Simulation summary

compound	symmetry	functional	result
Rb2Gd4Cu4S9	C2/m	r2SCAN meta-GGA	⟨q_Bader⟩(Rb) 0.82 e; ⟨q_Bader⟩(Gd) 1.89 e; ⟨q_Bader⟩(Cu) 0.46 e; ⟨q_Bader⟩(S) -1.23 e
TiFeRuGa	I-4m2	r2SCAN meta-GGA	formation energy -0.4 eV atom⁻¹
VAu	C2/m	r2SCAN meta-GGA	magnetic moment 0.0 μB/atom
Ba4In6O13	Iba2	r2SCAN meta-GGA	number of 5p electrons per barium atom in filled states 5.9; barycentre of the filled part of the Ba 5p band referenced to the valence band edge Ev -11.20 eV; number of 5s electrons per indium atom in filled states 0.6; barycentre of the filled part of the In 5s band referenced to the valence band edge Ev -5.54 eV; number of 5p electrons per indium atom in filled states 0.8; barycentre of the filled part of the In 5p band referenced to the valence band edge Ev -3.61 eV
In2VF6	P21/c	r2SCAN+U	V/N 17 Å³/atom
CrRh5As	P4/mmm	r2SCAN meta-GGA	V/N 14 Å³/atom
LaSc2Ga	P4/mmm	r2SCAN meta-GGA	magnetic moment 0.0 μB/atom
BaGaIrO6	P312	r2SCAN meta-GGA	valence-band hole effective mass within the ab plane 4.7 m_0; hole effective mass along c 17 m_0
CuAgZn2	P4/mmm	r2SCAN meta-GGA	imaginary dielectric function ε2 (interband only) at 0.5 eV 12; imaginary dielectric function ε2 (interband only) at 0.75 eV 2.4; imaginary dielectric function ε2 (interband only) at 1 eV 0.90; imaginary dielectric function ε2 (interband only) at 1.25 eV 0.46; imaginary dielectric function ε2 (interband only) at 1.5 eV 0.43; imaginary dielectric function ε2 (interband only) at 2 eV 8.0
Ca4MgTe5	R-3m	r2SCAN+rVV10 shifted to the HSE06 gap	theoretical absorption onset relative to the band gap 1.13 eV; energy at which direct absorption first reaches 10 per micrometre 3.60 eV; direct contribution to the absorption coefficient at 589 nm 0.00 per μm; limiting efficiency of a 0.5-micrometre-thick solar cell based on the direct absorption spectrum 1.2 %
Ca2AmNbO6	Pc	r2SCAN meta-GGA	effective valence band density of states (300 K) 4.4e+20 cm⁻³; separation of the two highest valence bands in the VBM spin channel 0.00 eV; absolute VBM↑–VBM↓ separation 1.90 eV
AuScSnTe3	Cmcm	r2SCAN+rVV10	density of states at the Fermi energy including spin-orbit interaction 0.11 per eV per atom
MoCr7	R-3m	r2SCAN meta-GGA	mean Bader basin volume V_Bader of Mo 16.9 Å^3; mean Bader basin volume V_Bader of Cr 12.8 Å^3
TlOsTaO6	Cm	r2SCAN meta-GGA	conduction-band effective mass at 15° from the normal to the (001) plane 3.7 m_0; electron effective mass me* along the b direction 5.4 m_0; electron m* at 15° relative to the a axis 26 m_0
Co2Ta9S6	P-62m	r2SCAN meta-GGA	highest spin moment in any atom-centred sphere 0.74 Bohr magnetons; splitting between spin-up and spin-down bands averaged over the top 1 eV of filled states 0.009 eV; mean spin splitting ⟨ΔEs⟩ of the empty bands (lowest 1 eV) 0.010 eV; max. current spin polarization P_max 0.0 %; energy of the lowest competing magnetic order relative to the lowest altermagnetic order 1.0 meV per magnetic atom
FrZn3F9	P6/mmm	HSE06 hybrid DFT	theoretical band-gap energy (incl. SOC) 0.00 eV
C5H9N2O8Sm	C2221	r2SCAN+rVV10	number of 2p electrons per carbon atom in filled states 2.0; barycentre of the filled part of the C 2p band referenced to the valence band edge Ev -5.49 eV; number of 2p electrons per oxygen atom in filled states 4.7; barycentre of the filled part of the O 2p band referenced to the valence band edge Ev -2.52 eV
CsRbV2Cl8	R-3	HSE06 hybrid DFT	theoretical minimum vertical gap between the valence and conduction bands 3.61 eV
Na2CdZn2O4	C2/m	r2SCAN meta-GGA	nearest-neighbour bond length d(Zn–O) 1.90 Å; nearest-neighbour bond length d(Cd–O) 2.31 Å; nearest-neighbour bond length d(Na–O) 2.36 Å
Rb2KTlCl4	P2/m	HSE06 hybrid DFT	theoretical minimum vertical gap between the valence and conduction bands 5.10 eV; theoretical band-gap energy (incl. SOC) 4.79 eV; theoretical direct band gap with SOC 4.86 eV
Nb14SnSb	Cmmm	r2SCAN meta-GGA	optical absorption per unit volume of a small spherical particle in water between 400 and 700 nm 12 μm²/μm³; optical absorption per unit volume of a small spherical particle in water between 700 and 1350 nm 3.6 μm²/μm³
ZnAl4	I4/m	r2SCAN meta-GGA	number of 3d electrons per zinc atom in filled states 9.9; centre of gravity of the occupied Zn 3d states with respect to the Fermi energy -7.92 eV; number of 3p electrons per aluminum atom in filled states 2.3; centre of gravity of the occupied Al 3p states with respect to the Fermi energy -4.50 eV
Tl2MnPdBr6	C2/m	r2SCAN+U+rVV10	effective mass of electrons 1.90 m_0
Cs2PtPo2	Immm	r2SCAN+rVV10 shifted to the HSE06 gap	refractive index extrapolated to infinite wavelength 2.70; high-frequency dielectric constant ε∞ 7.27; refractive index at 589 nm 3.35; optical anisotropy Δn in the long-wavelength limit 0.833; refractive-index anisotropy at 589 nm 1.641; energy at which direct absorption first reaches 1 per micrometre 2.02 eV